{"formula": "Cs2SrF4", "sg": "I4/mmm", "case": "+0.5% biaxial strain in the (001) plane", "xc": "PBEsol", "calculated electronic band gap [eV]": 5.7}
{"formula": "Cu2ZnSnSe3S", "sg": "Cm", "xc": "PBEsol", "calculated electronic band gap [eV]": 0.0, "observed": "Cu2ZnSn(S0.25Se0.75)4 (alloy, kesterite, I-4): optical gap 1.1 eV (film, solar cell absorber, S/(S+Se) ratio by EDS, external quantum efficiency)"}
{"formula": "Sr3La4O9", "sg": "R32", "xc": "HSE06", "calculated electronic band gap [eV]": 4.6}
{"formula": "Cs2K2OI2", "sg": "I4/mmm", "xc": "HSE06", "calculated electronic band gap [eV]": 2.6}
{"formula": "Bi4Se3", "sg": "R-3m", "xc": "HISS+SOC", "calculated electronic band gap [eV]": 0.0}
{"formula": "Sr2ZnSbBi", "sg": "Cmc2_1", "xc": "PBE0", "remark": "doubtful: a reported test of magnetic order or of stability may not show what is said of it", "calculated electronic band gap [eV]": 1.2}
{"formula": "Ba2Sr2SSe3", "sg": "Pmmm", "xc": "HSEsol", "calculated electronic band gap [eV]": 2.9}
{"formula": "rhombohedral LaAlO3", "sg": "R-3c", "case": "+1.2% uniaxial strain along [1-100]", "xc": "HSE06", "calculated electronic band gap [eV]": 5.0, "observed": "unstrained LaAlO3 (perovskite, R-3c): band gap 5.6 eV"}
{"formula": "Rb2Mg2H4ClF", "sg": "I4/mmm", "xc": "DD-RSH-CAM", "calculated electronic band gap [eV]": 4.6}
{"formula": "CaPt2GaSi", "sg": "I4mm", "xc": "rMS-RPBEl", "calculated electronic band gap [eV]": 0.0}
{"formula": "Li4Cl3Br", "sg": "Pm-3m", "xc": "HSE06", "calculated electronic band gap [eV]": 7.3}
{"formula": "CaLaAgTe3", "sg": "P2_1/m", "xc": "TASK", "calculated electronic band gap [eV]": 1.7}